When LaCePt8 [No. 123] (superlattice period 1 + 1) is calculated with LAK, the reflectance at 589 nm is 58.53 %, the extinction coefficient at 589 nm is 3.663, the n(193 nm) is 1.292 and the extinction coefficient at 193 nm is 2.019.